DFT results

Crystal; Symmetry; Method; Remark; E_f [eV atom⁻¹]
In2AlSb3; Pmmn; HSE; doubtful: it includes the strain energy of another functional's geometry; 0.0
Ta6Nb; R-3; SevenNet-0 (machine-learned potential); -; 0.0